1. SbH2Cl6 (C2/c): r²SCAN+rVV10 Vzz at the Sb nucleus 7.18 ×10²¹ V/m², EFG asymmetry (Sb) 0.44, magnitude of the Sb quadrupole coupling constant 94.3 MHz, highest nuclear quadrupole resonance frequency of antimony 27.3 MHz, Vzz at the H nucleus 2.33 ×10²¹ V/m², EFG asymmetry (H) 0.01
2. Ti-Mo-Al compound Ti2MoAl (P4/mmm): r²SCAN Vzz at the Ti nucleus 0.56 ×10²¹ V/m², EFG asymmetry (Ti) 0.00, magnitude of the Ti quadrupole coupling constant 3.32 MHz, highest nuclear quadrupole resonance frequency of titanium 0.712 MHz, Vzz at the Mo nucleus 6.00 ×10²¹ V/m², EFG asymmetry (Mo) 0.00
3. Sr-Pd-Bi compound SrPd2Bi2 (C2/m): r²SCAN+rVV10 Vzz at the Sr nucleus -4.09 ×10²¹ V/m², EFG asymmetry (Sr) 0.47, magnitude of the Sr quadrupole coupling constant 30.2 MHz, highest nuclear quadrupole resonance frequency of strontium 4.94 MHz, Vzz at the Pd nucleus -3.31 ×10²¹ V/m², EFG asymmetry (Pd) 0.34
4. CoAm2(SO4)2(TeO3)2 (P-1): r²SCAN+U Vzz at the Co nucleus 10.1 ×10²¹ V/m², EFG asymmetry (Co) 0.45, magnitude of the Co quadrupole coupling constant 103 MHz, highest nuclear quadrupole resonance frequency of cobalt 21.6 MHz, Vzz at the Te nucleus -48.0 ×10²¹ V/m², EFG asymmetry (Te) 0.12
5. yttrium chromium platinum silicide Y2CrPt3Si4 (P-4m2): r²SCAN Vzz at the Y nucleus 3.24 ×10²¹ V/m², EFG asymmetry (Y) 0.30, Vzz at the Cr nucleus -2.50 ×10²¹ V/m², EFG asymmetry (Cr) 0.00, magnitude of the Cr quadrupole coupling constant 9.08 MHz, highest nuclear quadrupole resonance frequency of chromium 4.54 MHz
6. Ca2ZrPd9 (P4/mmm): r²SCAN Vzz at the Ca nucleus 0.09 ×10²¹ V/m², EFG asymmetry (Ca) 0.00, magnitude of the Ca quadrupole coupling constant 0.091 MHz, highest nuclear quadrupole resonance frequency of calcium 0.019 MHz, Vzz at the Zr nucleus -0.11 ×10²¹ V/m², EFG asymmetry (Zr) 0.00
7. KNa2BN2 (I4/mmm): r²SCAN Vzz at the N nucleus -0.99 ×10²¹ V/m², EFG asymmetry (N) 0.00, magnitude of the N quadrupole coupling constant 0.490 MHz, highest nuclear quadrupole resonance frequency of nitrogen 0.368 MHz
8. strontium magnesium silicide SrMg2Si2 (I4/mmm): r²SCAN Vzz at the Sr nucleus 2.44 ×10²¹ V/m², EFG asymmetry (Sr) 0.00, magnitude of the Sr quadrupole coupling constant 18.0 MHz, highest nuclear quadrupole resonance frequency of strontium 3.00 MHz, Vzz at the Mg nucleus -0.35 ×10²¹ V/m², EFG asymmetry (Mg) 0.00